tetragonal NaGaS$_2$ in I$\bar{4}$2d, tetragonal
functional: GGA-PBEsol
theoretical band gap: 2.6 eV

MgPt2In in P4/mmm
functional: r²SCAN
volume: 17 Å³ per atom